First-principles data

With DFT-PBEsol, we obtain for BaYO6I in P312, no. 149 a density of 4.993 g/cm³, a mean distance to the nearest neighbour of 2.026 Å, a lattice constant a of 5.612 Å, a lattice constant c of 5.477 Å and a mean distance from the Y site to its 6 nearest neighbours of 2.250 Å.
With DFT-PBEsol, we obtain for LaRu2SiP in I4mm, no. 107 a density of 7.873 g/cm³, a mean distance to the nearest neighbour of 2.514 Å, a lattice constant a of 4.125 Å, a lattice constant c of 9.917 Å and a mean distance from the La site to its 22 nearest neighbours of 3.419 Å.
With hybrid DFT (HSE06), we obtain for Ga2AlPSe3 in Cm, no. 8 a density of 4.356 g/cm³, a mean distance to the nearest neighbour of 2.364 Å, a lattice constant a of 12.89 Å, a lattice constant b of 3.844 Å, a lattice constant c of 6.764 Å and a β of the conventional cell of 98.80 °.
Measurements on TlAgSe (TiNiSi type, Pnma) find a density of 8.93 g/cm³ (X-ray diffraction). With r2SCAN+rVV10, we obtain for TlAgSe in P4/nmm, no. 129 a density of 8.629 g/cm³, a mean distance to the nearest neighbour of 2.924 Å, a lattice constant a of 4.307 Å, a lattice constant c of 8.118 Å and a mean distance from the Ag site to its 4 nearest neighbours of 2.769 Å.
With DFT-PBEsol, we obtain for YAlTa2O8 in P2 a density of 7.335 g/cm³, a mean distance to the nearest neighbour of 1.940 Å, a lattice constant a of 4.790 Å, a lattice constant b of 5.637 Å, a lattice constant c of 5.081 Å and a β of the conventional cell of 91.43 °.
Calculations on Ni5CuIn2 in R-3m, no. 166 with DFT (r2SCAN) yield a density of 9.539 g/cm³, a mean distance to the nearest neighbour of 2.540 Å, a lattice constant a of 4.165 Å, a lattice constant c of 20.39 Å and a mean distance from the In site to its 8 nearest neighbours of 2.550 Å.
Calculations on AuIn3As2Se2 in P-4m2, no. 115 with DFT-PBEsol yield a density of 6.360 g/cm³, a mean distance to the nearest neighbour of 2.608 Å, a lattice constant a of 4.292 Å, a lattice constant c of 12.04 Å and a mean distance from the Au site to its 4 nearest neighbours of 2.575 Å.
With DFT-PBEsol, we obtain for NbMoCo in P2/m a density of 9.592 g/cm³ and a mean distance to the nearest neighbour of 2.531 Å.
With DFT-PBEsol, we obtain for Sn2Hg2SeTe3 in C2/m, no. 12 a density of 8.243 g/cm³, a mean distance to the nearest neighbour of 2.977 Å, a lattice constant a of 14.08 Å, a lattice constant b of 4.288 Å, a lattice constant c of 7.432 Å and a β of the conventional cell of 98.81 °.
Calculations on Nb4PbGaC2 in P-6m2 with DFT (r2SCAN) yield a density of 9.023 g/cm³, a mean distance to the nearest neighbour of 2.381 Å, a lattice constant a of 3.220 Å, a lattice constant c of 13.78 Å and a mean distance from the Pb site to its 12 nearest neighbours of 3.142 Å.
With DFT (r2SCAN), we obtain for Cu2ZrSe2Te in Imm2 a density of 5.629 g/cm³, a mean distance to the nearest neighbour of 2.465 Å, a lattice constant a of 4.136 Å, a lattice constant b of 12.20 Å, a lattice constant c of 5.892 Å and a mean distance from the Zr site to its 4 nearest neighbours of 2.668 Å.
With DFT (r2SCAN), we obtain for Ge3SnSe2Te2 in P4mm, no. 99 a density of 5.870 g/cm³, a mean distance to the nearest neighbour of 2.712 Å, a lattice constant a of 4.190 Å, a lattice constant c of 12.08 Å and a mean distance from the Ge site to its 6 nearest neighbours of 2.987 Å.